Computed values

With DFT (r2SCAN), we obtain for tetragonal Ir4TaSb in I4/mmm, no. 139 a magnetic moment of 0.00 μB/atom.
Calculations on SrTi4Zn in P-3m1 with r2SCAN+rVV10 (remark: the magnetic order is undecided) yield a magnetic moment of 0.05 μB/atom.
With DFT (r2SCAN), we obtain for monoclinic VGaY2O6 in P21/c, no. 14 a magnetic moment of 0.00 μB/atom.
Calculations on tetragonal AlMgBa in P4/nmm, no. 129 with DFT (r2SCAN) yield a magnetic moment of 0.00 μB/atom.